Computed values

Crystal	Symmetry	Theory	Enthalpy of formation [eV/atom]
Ta6Mo5Pt	Immm, no. 71	r²SCAN	-0.31
LiMnFeO4	Imma, no. 74	r²SCAN+U	-1.94
SrYNi	Cmcm	r²SCAN	-0.17
pabstite (BaSnSi3O9)	-	LDA	-2.98